Calculated properties

1. [GaF₅(H₂O)]2− in water, octahedral, singlet: B3LYP-D4/C-PCM with 12 explicit outer waters average first-shell Ga–F distance 1.919 Å, d_avg(Ga–OH₂) 2.079 Å, number of hydrogen bonds accepted from the solute by outer-shell water molecules 2, number of HOH···solute hydrogen bonds from the outer waters 9